Experimentally, Na2Se (Fm-3m) has a formation enthalpy of -343.2 kJ/mol. antifluorite Na2Se in Fm-3m was studied in HSE06 hybrid DFT, where its E_f equals -1.18 eV/atom. Within r2SCAN meta-GGA, RbKSiF6 in F-43m is found to have an E_f of -3.41 eV/atom. Within r2SCAN meta-GGA, LaB3O6 in C2 is found to have an E_f of -2.93 eV/atom. In experiments on MnO2H (monoclinic, P21/c), the formation enthalpy is -577 kJ/mol (298 K). Within r2SCAN meta-GGA, monoclinic MnO₂H in C2/m, No. 12 is found to have an E_f of -1.67 eV/atom. monoclinic Ba₃AsAt₃ in P2₁/m, No. 11 was studied in r2SCAN meta-GGA, where its E_f equals -1.72 eV/atom. trigonal Mg₂Rh₃Ga in P3̄m1, No. 164 was studied in r2SCAN meta-GGA, where its E_f equals -0.65 eV/atom. hexagonal Ta₂Mo₃B₄ in P6̄m2, No. 187 was studied in DFT (PBE), where its E_f equals -0.56 eV/atom. rhombohedral AgBiO₂ in R3̄m, No. 166 was studied in r2SCAN meta-GGA, where its E_f equals -0.76 eV/atom. In experiments on CsBCl4 (phase not stated), the formation enthalpy is -225 kcal/mol. Within r2SCAN+rVV10, CsBCl4 in Pnma is found to have an E_f of -1.65 eV/atom. cubic La₆Pb₂C in Fm3̄m, No. 225 was studied in r2SCAN+rVV10, where its E_f equals -0.53 eV/atom. 4H-SrMnO3 in P63/mmc was studied in r2SCAN+U+rVV10, where its E_f equals -2.57 eV/atom. orthorhombic TlCuThSe₃ in Cmcm, No. 63 was studied in HSE06 hybrid DFT, where its E_f equals -1.25 eV/atom. LaNi4CuH6 in P3m1 was studied in r2SCAN meta-GGA, where its E_f equals -0.23 eV/atom. Within r2SCAN meta-GGA, orthorhombic Ca₃MnS₄ in Cmmm, No. 65 is found to have an E_f of -2.07 eV/atom. Within r2SCAN+U, orthorhombic CsRbCoO₃ in Ama2, No. 40 is found to have an E_f of -1.38 eV/atom. Within r2SCAN meta-GGA, rhombohedral LiLa₂NiO₆ in R3̄, No. 148 is found to have an E_f of -2.50 eV/atom. orthorhombic ThTaB₄ in Cmmm, No. 65 was studied in r2SCAN meta-GGA, where its E_f equals -0.66 eV/atom. cubic TlPdF₃ in Pm3̄m, No. 221 was studied in HSE06 hybrid DFT, where its E_f equals -1.59 eV/atom. Within r2SCAN+rVV10, hexagonal CsK₂Bi in P6₃mc, No. 186 is found to have an E_f of -0.50 eV/atom. orthorhombic Tb₂PdAl₃ in Pmna, No. 53 was studied in DFT (PBE), where its E_f equals -0.68 eV/atom. Within DFT (PBE), SmZn3 in R-3m is found to have an E_f of -0.32 eV/atom. rhombohedral SrIrZn₂ in R3̄m, No. 166 was studied in r2SCAN meta-GGA, where its E_f equals -0.32 eV/atom. Within r2SCAN+rVV10, orthorhombic Fr₂PdBr₂Cl₂ in Cmce, No. 64 is found to have an E_f of -1.51 eV/atom. Within r2SCAN+rVV10, hexagonal K₃Mn₂OsH₉ in P6₃/mmc, No. 194 is found to have an E_f of -0.15 eV/atom.